{"compound": "Ca2RhPtSn4", "space_group": "Amm2, No. 38", "method": "r2SCAN", "interband ε2 (0.5 eV)": 39, "interband ε2 (0.75 eV)": 26, "interband ε2 (1 eV)": 23, "interband ε2 (1.25 eV)": 21, "interband ε2 (1.5 eV)": 17, "interband ε2 (2 eV)": 16}
{"compound": "Ca2Pd12Si7", "space_group": "P-3, No. 147", "method": "r2SCAN", "interband ε2 (3 eV)": 11, "interband ε2 (5 eV)": 6.8}
{"compound": "Sc6AlSb2", "space_group": "P-62m, No. 189", "method": "r2SCAN", "interband ε2 (0.5 eV)": 26, "interband ε2 (0.75 eV)": 25, "interband ε2 (1 eV)": 19, "interband ε2 (1.25 eV)": 16, "interband ε2 (1.5 eV)": 21, "interband ε2 (2 eV)": 15}
{"compound": "YCoGa3Ge", "space_group": "I4mm, No. 107", "method": "r2SCAN", "interband ε2 (3 eV)": 21, "interband ε2 (5 eV)": 9.1}
{"compound": "RhPt2Cu", "space_group": "R-3m, No. 166", "method": "r2SCAN", "interband ε2 (0.5 eV)": 178, "interband ε2 (0.75 eV)": 112, "interband ε2 (1 eV)": 61, "interband ε2 (1.25 eV)": 36, "interband ε2 (1.5 eV)": 27, "interband ε2 (2 eV)": 21}
{"compound": "Zr8Pd3In", "space_group": "P4/mmm, No. 123", "method": "r2SCAN", "interband ε2 (3 eV)": 13, "interband ε2 (5 eV)": 9.6}
{"compound": "LiSn2SbTe4", "space_group": "P2/m, No. 10", "method": "r2SCAN+rVV10", "interband ε2 (3 eV)": 13, "interband ε2 (5 eV)": 3.9}
{"compound": "La2NiPd4Ga3", "space_group": "P-4m2", "method": "r2SCAN", "interband ε2 (0.5 eV)": 87, "interband ε2 (0.75 eV)": 43, "interband ε2 (1 eV)": 30, "interband ε2 (1.25 eV)": 26, "interband ε2 (1.5 eV)": 23, "interband ε2 (2 eV)": 13}
{"compound": "Zr2IrGa3", "space_group": "Cm", "method": "r2SCAN", "interband ε2 (3 eV)": 17, "interband ε2 (5 eV)": 10}
{"compound": "Mg3NiCu2", "space_group": "Cmmm", "method": "r2SCAN", "interband ε2 (3 eV)": 6.2, "interband ε2 (5 eV)": 3.9}
{"compound": "SrNi2In5", "space_group": "Immm, No. 71", "method": "r2SCAN", "interband ε2 (0.5 eV)": 38, "interband ε2 (0.75 eV)": 43, "interband ε2 (1 eV)": 47, "interband ε2 (1.25 eV)": 38, "interband ε2 (1.5 eV)": 28, "interband ε2 (2 eV)": 17}
{"compound": "Sc2ZrNi3Al3", "space_group": "Amm2, No. 38", "method": "r2SCAN", "interband ε2 (0.5 eV)": 31, "interband ε2 (0.75 eV)": 28, "interband ε2 (1 eV)": 31, "interband ε2 (1.25 eV)": 22, "interband ε2 (1.5 eV)": 26, "interband ε2 (2 eV)": 27}